First-principles data

ClH$_2$N$_3$Sr$_6$ [P-3m1, No. 164] by r2SCAN -> average Bader charge of Sr 1.41 e, average Bader charge of N -2.00 e, average Bader charge of H -0.80 e, average Bader charge of Cl -0.86 e